When Zn5S4Te [No. 160] (at 1.5 GPa) is calculated with SevenNet-0+D3(BJ) (machine-learned potential), the frequency of the lowest Γ-point optical mode (negative values denote imaginary frequencies) is 24.77 1/cm. We ran PBEsol on ThCr2Si2-type SrCo2Si2 [No. 139] and found that its frequency of the lowest Γ-point optical mode (negative values denote imaginary frequencies) is 162.6 1/cm. We ran SevenNet-l3i5 (machine-learned potential) on CrB-type YGe and found that its frequency of the lowest Γ-point optical mode (negative values denote imaginary frequencies) is 63.87 1/cm. When Cd2Pb2SSe3 [P3m1] is calculated with SevenNet-0 (machine-learned potential), the frequency of the lowest Γ-point optical mode (negative values denote imaginary frequencies) is 11.15 1/cm. When Rh4AgLi [No. 47] (+1.2% shear strain between [010] and [001]) is calculated with PBEsol, the frequency of the lowest Γ-point optical mode (negative values denote imaginary frequencies) is 76.90 1/cm. When CaMgIn2 [No. 225] is calculated with PET-OMAD-S (machine-learned potential), the frequency of the lowest Γ-point optical mode (negative values denote imaginary frequencies) is 86.06 1/cm. When CaCuO2 [No. 123] (+2% uniaxial strain along [100], other dimensions held) is calculated with PBEsol, the frequency of the lowest Γ-point optical mode (negative values denote imaginary frequencies) is 106.4 1/cm. We ran PET-OMat-S (machine-learned potential) on Cs2ZnGeTe4 [No. 121] and found that its frequency of the lowest Γ-point optical mode (negative values denote imaginary frequencies) is 31.58 1/cm. When AgTlSe2 [R-3m] (+2.4% biaxial strain in the (11-20) plane, other dimensions held) is calculated with PBEsol, the frequency of the lowest Γ-point optical mode (negative values denote imaginary frequencies) is 45.59 1/cm. When SrGeV2O8 [No. 12] is calculated with r2SCAN, the frequency of the lowest Γ-point optical mode (negative values denote imaginary frequencies) is 50.13 1/cm, the one-third of the trace of the high-frequency dielectric tensor is 3.600 and the zero-frequency electronic refractive index (directional average) is 1.897. We ran MACE-MPA-0+D3(BJ) (machine-learned potential) on Ca4B2O6BrCl [No. 156] and found that its frequency of the lowest Γ-point optical mode (negative values denote imaginary frequencies) is -121.0 1/cm. When PdCu4Sb [No. 216] is calculated with PBEsol, the frequency of the lowest Γ-point optical mode (negative values denote imaginary frequencies) is 39.10 1/cm. We ran PBEsol on Ir2ZnSi [P4/mmm] and found that its frequency of the lowest Γ-point optical mode (negative values denote imaginary frequencies) is 62.93 1/cm. We ran MACE-MPA-0 (machine-learned potential) on Ga7P3As3Sb [No. 160] (-1.2% uniaxial strain along [0001]) and found that its frequency of the lowest Γ-point optical mode (negative values denote imaginary frequencies) is 33.22 1/cm. We ran r2SCAN on half-Heusler TiPdGe (+0.75% biaxial strain in the (110) plane) and found that its frequency of the lowest Γ-point optical mode (negative values denote imaginary frequencies) is 200.5 1/cm. We ran GAM on CaS3 [No. 41] and found that its frequency of the lowest Γ-point optical mode (negative values denote imaginary frequencies) is -31.51 1/cm, its one-third of the trace of the high-frequency dielectric tensor is 4.988 and its zero-frequency electronic refractive index (directional average) is 2.233. When FeCu2Ga4 [No. 139] is calculated with MACE-MPA-0 (machine-learned potential), the frequency of the lowest Γ-point optical mode (negative values denote imaginary frequencies) is 43.12 1/cm. When Al2B2AsBi3 [No. 5] (on the lattice of Ga2B2AsBi3) is calculated with r2SCAN, the frequency of the lowest Γ-point optical mode (negative values denote imaginary frequencies) is 63.17 1/cm. When Ta5Pd2 [No. 139] is calculated with r2SCAN, the frequency of the lowest Γ-point optical mode (negative values denote imaginary frequencies) is 68.19 1/cm. We ran r²SCAN+D3(BJ) on rhombohedral Bi2Te3 (-3% uniaxial strain along [11-20]) and found that its frequency of the lowest Γ-point optical mode (negative values denote imaginary frequencies) is 38.53 1/cm. We ran MEAM (force field) on Mn2Fe2Ni [I4mm] (+0.5% uniaxial strain along [001]) and found that its frequency of the lowest Γ-point optical mode (negative values denote imaginary frequencies) is 92.42 1/cm. We ran PBEsol on β-MoB2 [R-3m] and found that its frequency of the lowest Γ-point optical mode (negative values denote imaginary frequencies) is 194.2 1/cm. When LuTiN2 [No. 166] is calculated with HSE03, the frequency of the lowest Γ-point optical mode (negative values denote imaginary frequencies) is 165.8 1/cm. We ran PBEsol on YTaC2 [No. 166] and found that its frequency of the lowest Γ-point optical mode (negative values denote imaginary frequencies) is 143.8 1/cm, its 300 K lattice-scattering resistivity in the basal plane is 29.81 uOhm cm, its ρ_c (phonon-limited, 300 K) is 22.95 uOhm cm, its dimensionless electron–phonon coupling λ_el-ph is 0.274 and its electronic MFP λ_e (T = 300 K) is 11.02 nm. When TiTa3Si2 [No. 42] (+1.5% biaxial strain in the (001) plane) is calculated with PET-OMat-S (machine-learned potential), the frequency of the lowest Γ-point optical mode (negative values denote imaginary frequencies) is 97.94 1/cm. We ran PET-OMat-S (machine-learned potential) on PtRuNi2Si2 [P4mm] and found that its frequency of the lowest Γ-point optical mode (negative values denote imaginary frequencies) is 106.2 1/cm. We ran PBEsol on Ti4AlC2Se [P-6m2] and found that its frequency of the lowest Γ-point optical mode (negative values denote imaginary frequencies) is 121.5 1/cm, its 300 K lattice-scattering resistivity in the basal plane is 13.31 uOhm cm, its ρ_c (phonon-limited, 300 K) is 34.23 uOhm cm, its dimensionless electron–phonon coupling λ_el-ph is 0.128 and its electronic MFP λ_e (T = 300 K) is 16.20 nm. We ran spline MEAM (force field) on BC8 Si (+1.5% biaxial strain in the (110) plane) and found that its frequency of the lowest Γ-point optical mode (negative values denote imaginary frequencies) is 127.8 1/cm. We ran PET-MAD-S 1.6 (machine-learned potential) on CaScTaPt2 [No. 119] and found that its frequency of the lowest Γ-point optical mode (negative values denote imaginary frequencies) is 108.0 1/cm. When CaF2-type NiSi2 (+2.25% biaxial strain in the (110) plane) is calculated with HISS, the frequency of the lowest Γ-point optical mode (negative values denote imaginary frequencies) is 289.5 1/cm. When Ca2ZrFeO6 [No. 225] (on the lattice of Ba2ZrFeO6) is calculated with HSE06, the frequency of the lowest Γ-point optical mode (negative values denote imaginary frequencies) is -435.3 1/cm. We ran r2SCAN on tetragonal TaNi3 (-2.4% biaxial strain in the (001) plane) and found that its frequency of the lowest Γ-point optical mode (negative values denote imaginary frequencies) is 158.3 1/cm.